First-principles data

With r2SCAN, we obtain for Os4Zr11(1 1 0) surface in Fm-3m, #225 a surface energy of 1.93 J/m2.
With r2SCAN, we obtain for Cu5Mg(1 0 0) surface in F-43m, #216 a work function of 4.45 eV.
Calculations on trirutile WCr2O6 with r2SCAN yield a density of 6.85 g/cm³, an energy above competing phases of -14 meV/atom and a cohesive energy of 5.95 eV/atom. Measurements on it find a density of 6680 kg/m³.
Calculations on CrGaTeO6 in P42nm, #102 with r2SCAN yield an energy of formation of -1.78 eV/atom.
With r2SCAN, we obtain for the (110) surface of RbSnTe2 in I4/mcm (remark: perhaps lowered by a distortion) a surface energy of 0.17 J/m2.
Calculations on HgO(1 0 1) surface in I4/mmm, #139 with r2SCAN (remark: perhaps lowered by a distortion) yield a surface energy of 0.18 J/m2.
Calculations on calcite-type InBO3 in R-3c, #167 with HSE06 with spin-orbit coupling where it matters, over all directions yield a mean electron mass of 0.46 m_e.
With r2SCAN+rVV10, we obtain for Ta2InSe4(0 1 0) surface in Imm2, #44 a surface energy of 0.19 J/m2.
With r2SCAN, we obtain for the (10-1) surface of Ag2MgGeO4 in Pc (remark: may be polar) a surface energy of 0.91 J/m2.
Calculations on BeGeN2 in C222, #21 with r2SCAN yield an energy of formation of -0.76 eV/atom.
With r2SCAN+rVV10, we obtain for orthorhombic SiAs2 in Pbam a density of 4.23 g/cm³, an energy above competing phases of -29 meV/atom and a cohesive energy of 3.75 eV/atom. Experiment gives SiAs2 (Pbam) a density of 4.3 g/cm³.
Calculations on Ga3Ba2Ge in Fmmm, #69 with r2SCAN+rVV10 yield a bulk modulus of 47 GPa.